Bi2Ir2O7 pyrochlore was studied in vdW-DF-C09, where its mean density of states in a window of roughly ±0.4 eV centred on EF equals 0.352 states/eV per atom.
tetragonal Hf4Pd2AgAu5 (I4mm) (I4mm-ordered, unlike-pair fraction 10%) was studied in vdW-DF, where its mean density of states in a window of roughly ±0.4 eV centred on EF equals 0.368 states/eV per atom.
trigonal NbW3S3Se5 (P3m1) (under 1 GPa) was studied in DFT (LDA), where its mean density of states in a window of roughly ±0.4 eV centred on EF equals 0.230 states/eV per atom.
FeSnNi6 (P4/mmm) was studied in WC, where its mean density of states in a window of roughly ±0.4 eV centred on EF equals 0.813 states/eV per atom, its spin polarization near EF equals -30.98 % and its maximum local spin moment equals 2.893 μB.
Within DFT-r2SCAN, tetragonal La3Fe2O7 (I4/mmm) is found to have a mean density of states in a window of roughly ±0.4 eV centred on EF of 0.298 states/eV per atom, a spin polarization near EF of -70.65 % and a maximum local spin moment of 3.634 μB.
Within AM05, Hf3Ta2SbN6 (P3m1) is found to have a mean density of states in a window of roughly ±0.4 eV centred on EF of 0.191 states/eV per atom.
trigonal WVSTe3 (P3m1) (using the WMoSTe3 cell parameters) was studied in SCAN, where its mean density of states in a window of roughly ±0.4 eV centred on EF equals 0.232 states/eV per atom, its spin polarization near EF equals 6.38 % and its maximum local spin moment equals 1.155 μB.
ZrWCr4 (Pmma) (on the lattice of MoWCr4) was studied in DFT-PBEsol, where its mean density of states in a window of roughly ±0.4 eV centred on EF equals 1.019 states/eV per atom.
Within DFT-r2SCAN, MgScAu4Zn2 (R-3m) (R-3m order with 50% unlike pairs) is found to have a mean density of states in a window of roughly ±0.4 eV centred on EF of 0.355 states/eV per atom and a ΔE relative to the R-3m ordered structure (100% unlike pairs) of 15.96 meV/atom.
Within SCAN, NiZn13 (C2/m) is found to have a mean density of states in a window of roughly ±0.4 eV centred on EF of 0.214 states/eV per atom.
tetragonal Rh3Cu2Ag2 (I4mm) was studied in r²SCAN+D3(BJ)-ATM, where its mean density of states in a window of roughly ±0.4 eV centred on EF equals 0.847 states/eV per atom, its spin polarization near EF equals -16.66 % and its maximum local spin moment equals 0.646 μB.
TaV3Cu2 (C2/m) was studied in DFT-PBEsol, where its mean density of states in a window of roughly ±0.4 eV centred on EF equals 0.887 states/eV per atom and its relative energy E_rel (reference: Amm2 ordering) equals -1.614 meV/atom.
Within mBEEF, Ti3NbMn4 (C2/m) is found to have a mean density of states in a window of roughly ±0.4 eV centred on EF of 1.093 states/eV per atom.
Within BLYP, monoclinic NiVO4 (P2/c) (using the FeVO4 cell parameters) is found to have a mean density of states in a window of roughly ±0.4 eV centred on EF of 0.479 states/eV per atom, a spin polarization near EF of 39.79 % and a maximum local spin moment of 0.818 μB.
Within DFT-HSE06, trigonal Ni3Pd6Sn2Bi (P3m1) is found to have a mean density of states in a window of roughly ±0.4 eV centred on EF of 0.398 states/eV per atom.
Within DFT (LDA), trigonal Pb3Au2Hg2Sb4 (P-3m1) (remark: doubtful: the average over energy may be far from the value at the Fermi level itself, and can even change the other way) is found to have a mean density of states in a window of roughly ±0.4 eV centred on EF of 0.353 states/eV per atom.
orthorhombic HfV2Ta6C6 (Immm) ((010) in-plane biaxial strain of -1.2%) was studied in DFT-PBEsol (remark: doubtful: the average over energy may be far from the value at the Fermi level itself, and can even change the other way), where its mean density of states in a window of roughly ±0.4 eV centred on EF equals 0.467 states/eV per atom.
Within DFT-PBEsol, Co2RuNiCu3 (Fmm2) (I4mm order with 0% unlike pairs) is found to have a mean density of states in a window of roughly ±0.4 eV centred on EF of 0.942 states/eV per atom, a spin polarization near EF of -30.69 %, a maximum local spin moment of 1.573 μB and a relative energy E_rel (reference: Amm2 ordering) of -23.90 meV/atom.
Within DFT-PBEsol, orthorhombic SrLaZn2Si2 (Pmma) is found to have a mean density of states in a window of roughly ±0.4 eV centred on EF of 0.509 states/eV per atom.
Within HISS, trigonal W2MoSiC4 (P3m1) ((0001) in-plane biaxial strain of -1%) is found to have a mean density of states in a window of roughly ±0.4 eV centred on EF of 0.363 states/eV per atom.
cubic La3Hg3Bi4 (I-43d) was studied in DFT-PBEsol, where its mean density of states in a window of roughly ±0.4 eV centred on EF equals 0.570 states/eV per atom.
Within DFT-HSE06, tetragonal Pd10Au2SeS (I4/mmm) is found to have a mean density of states in a window of roughly ±0.4 eV centred on EF of 0.403 states/eV per atom.
trigonal Ru3Ir (P3m1) was studied in WC, where its mean density of states in a window of roughly ±0.4 eV centred on EF equals 0.812 states/eV per atom.
Within DFT-HSE06, W6Cu7 (R-3m) (+2% uniaxial strain along [1-100]) is found to have a mean density of states in a window of roughly ±0.4 eV centred on EF of 0.461 states/eV per atom.
VSeS (R-3m) (on the lattice of TaSeS) was studied in rev-vdW-DF2, where its mean density of states in a window of roughly ±0.4 eV centred on EF equals 0.714 states/eV per atom, its spin polarization near EF equals 40.82 % and its maximum local spin moment equals 1.063 μB.
Within AM05, monoclinic NbRu3O8 (C2/m) ((001) in-plane biaxial strain of +2%) is found to have a mean density of states in a window of roughly ±0.4 eV centred on EF of 0.721 states/eV per atom.
Within DFT-PBEsol, orthorhombic Hf2Si (Pnma) is found to have a mean density of states in a window of roughly ±0.4 eV centred on EF of 0.851 states/eV per atom, a VRH shear modulus G of 62.19 GPa, a polycrystalline Young's modulus (Hill) of 162.6 GPa, a total-energy difference E − E_I4/mcm of 155.2 meV/atom, a ν_VRH of 0.307 and an aggregate compressional wave velocity VP of 4.408 km/s.
Within DFT-r2SCAN, NiPtAg4Cu10 (Pm) (-1.5% uniaxial strain along [001]) is found to have a mean density of states in a window of roughly ±0.4 eV centred on EF of 0.371 states/eV per atom, a strain energy of 1.662 meV/atom and a σ_uniaxial (tensile > 0) of -2.664 GPa.
Within rVV10, orthorhombic HfTaW6S12Se4 (Imm2) (under 0.5 GPa) is found to have a mean density of states in a window of roughly ±0.4 eV centred on EF of 0.204 states/eV per atom.
Within PBEsol+D3(BJ), orthorhombic BeCu2PbSe4 (Ama2) is found to have a mean density of states in a window of roughly ±0.4 eV centred on EF of 0.421 states/eV per atom.
Within DFT-HSE06, rhombohedral ZrNb3Se8 (R-3m) ((0001) in-plane biaxial strain of +2.4%) is found to have a mean density of states in a window of roughly ±0.4 eV centred on EF of 0.402 states/eV per atom.
orthorhombic InSb (Cmcm) (+2% biaxial (100) strain at constant perpendicular cell length) was studied in DFT-r2SCAN, where its mean density of states in a window of roughly ±0.4 eV centred on EF equals 0.391 states/eV per atom, its strain energy equals 6.550 meV/atom and its average in-plane stress (tensile positive) equals 1.754 GPa.